DFT results

At the PET-OMAD-S (machine-learned potential) level, CsCuO [I4/mmm, no. 139] shows an elastic constant C44 of 4.57 GPa, a Poisson's ratio (Hill average) of 0.348, a longitudinal speed of sound in a polycrystal of 2.817 km/s, a transverse speed of sound in a polycrystal of 1.360 km/s and an elastic Debye temperature of 158.5 K.

According to SCAN+rVV10, NbCr₃C₄ [Pm-3m, no. 221] (-3% biaxial strain in the (001) plane) has a density of states within about 0.2 eV of the Fermi level of 0.552 states/eV per atom, a spin polarisation near the Fermi level of 71.62 % and a largest spin moment on one atom of 2.284 μB.